1. Ca4Pd4ZnHg [C2/m, #12]: HSEsol+SOC average volume per atom 21.5 Å³/atom
2. Au2Ge2BiSb [Pm], -1% uniaxial strain along [001]: PBEsol average volume per atom 22.2 Å³/atom